Task: estimate the ωB97M-V/SMD//B3LYP-D4 result for the fourth intermediate in the aqueous cleavage of the Si-N bond of Si(NH2)2(OH)-NHSiH3 (a cluster model of silicon nitride) by HF with acetic acid (3 further explicit waters, etchant at 1 mol/L, its parts already together, associative path; at this point: adduct).
Answer: Si-N Wiberg bond order (bond to the leaving group) 0.65 and intrinsic atomic orbital charge on the leaving N -1.19 e

Task: estimate the HSE06-D3(BJ)//r2SCAN+rVV10 result for the reaction Mn(NMe3)* + NMe3(g) → Mn(NMe3)2* at a top Mn atom (originally bonded to 5 Cl) on (10-14) MnCl2 surface (cell area 1.58 nm²) (remark: not checked against measurements; a state may be metastable).
Answer: reaction energy of the ligand's uptake -0.33 eV